DFT results

compound, case, theory, remark, result
sigma-9 (221)[11̄0] symmetric tilt grain boundary in bcc Mo containing Mg, A = 0.89 nm² per solute, GGA-PBEsol, only its sign in r2SCAN was checked against measurements, "Rice-Wang ΔW_sep per solute, no solute migration to a better surface site after cleavage (< 0 embrittling) -0.62 eV"
"dried amorphous SiO₂ surface with strained, exposed Si and a free OH density of 1.4 nm⁻²", "C atom (bonded to H, N and C; one of 2 alike) of intact adsorbed pyridine, adsorbed at a surface density of 0.69 × 10¹⁴ per cm²", r2SCAN ΔSCF on r2SCAN+rVV10 geometries, "its lab check passed, but had no case like this; one small patch, and a learned potential made the glass; the surface is metastable, as it has a lower form; less sure, as electrons probably drifted into a level that the hole pulls down", binding energy E_b of the carbon 1s level with respect to the vacuum level of the surface without adsorbates (calibrated to one measured line) 292.70 eV